Calculated properties

Calculations on BVCSn (R3m) with LDA yield a volume of 12.2 A^3/atom.
With PBEsol, we obtain for Ba₃Ti₂SnO₉ (Cmmm) (under biaxial strain of +1.5% in the (010) plane, other dimensions fixed) a strain energy E_s of 6.742 meV/atom and a mean biaxial stress (tension positive) of 5.715 GPa.
Calculations on inverse Heusler Mn₂CoAl ((001) in-plane biaxial strain of +2.4%) with PBEsol (remark: doubtful; without LO-TO splitting) yield a highest optical phonon frequency at Γ of 370 cm^-1.
Calculations on ZrTiN₂ (P6̄m2) ((0001) in-plane biaxial strain of -1.5%) with PBE yield a N(E) within ~0.2 eV of E_F of 0.293 states/eV per atom.
Calculations on NiMn₃O₇ (R3̄) with r2SCAN yield a calculated E_g sampled on the k-grid (possibly larger than the full-zone gap, set to 0 when less than 0.1 eV) of 1.37 eV.
Calculations on titanium orthosilicate (Cmmm) with WC yield a directional harmonic mean hole mass ⟨1/m_h*⟩⁻¹ of 1.841 m_0.
With PBEsol, we obtain for Mn₅Co₃ (Im3̄m) (remark: doubtful) a N(E) within ~0.2 eV of E_F of 0.765 states/eV per atom, a spin polarization near E_F of 59.88 % and a maximum spin magnetic moment on a single atom of 2.706 μ_B.
Calculations on Hf4TiB5 (Immm) with PET-OMat-S (machine-learned potential) yield an incompressibility of 167 GPa.
With PBE+D3, we obtain for InAuO (Cmme) (at 6 GPa) a N(E) within ~0.2 eV of E_F of 0.112 states/eV per atom.
Calculations on Zr₁₀AlGaSn₆ (P3̄1m) with PBEsol yield a N(E) within ~0.4 eV of E_F of 0.604 states/eV per atom.
Calculations on cubic perovskite rubidium lead iodide with PET-OMAD-S (machine-learned potential) yield a G_H of 6.50 GPa, a Young's modulus (Voigt–Reuss–Hill average) of 17.25 GPa, an elastic modulus C11 of 42.77 GPa, an elastic modulus C12 of 3.54 GPa, an elastic modulus C44 of 2.41 GPa and a ν_VRH of 0.327.
Calculations on Ca₂MnNiO₆ (P4/mmm) with PBEsol yield a N(E) within ~0.2 eV of E_F of 0.678 states/eV per atom, a spin polarization near E_F of 56.82 % and a maximum spin magnetic moment on a single atom of 2.195 μ_B.